DFT results

When an O atom (neighbours Ga at 1.83 Å (which has 4 O), Zn at 2.02 Å (5 O), In at 2.06 Å (5 O)) in am-InGaZnO4 (defect-free, melt-quenched sample 5, broadened by 1 eV, energy scale aligned to the experimental peak of ZnO) is calculated with r²SCAN with half a core hole (remark: not checked against measurements; a learned potential made the glass), the O K-edge XAS peak cross-section (1st of 2 peaks) is 0.67 Mb and the O K-edge XANES peak height (absolute cross section, 2nd of 2 peaks) is 1.05 Mb. When interstitial Si in alpha-quartz SiO2 [P3221] (net spin 0 μB at charge +2 and 1 μB at charge +1, in a metastable form at charge +1) is calculated with HSE06 + one-dimensional multiphonon theory (remark: one vibration describes it poorly; from an extrapolated curve; other routes probably dominate; depends on where the coupling is taken; such values missed their lab check badly, and real capture can be far faster), the electron-capture cross section of the +2 charge state at room temperature, direct multiphonon process is 1.2e-15 cm², the electron-capture cross section of the +2 charge state at 150 K, direct multiphonon process is 1.2e-15 cm², the electron-capture cross section of the +2 charge state at 450 K, direct multiphonon process is 1.5e-15 cm², the nonradiative electron capture coefficient at room temperature, direct multiphonon emission, for a center initially in charge state +2 is 1.9e-08 cm³/s and the activation energy of the electron capture cross-section near 300 K, charge state +2 is 0.01 eV.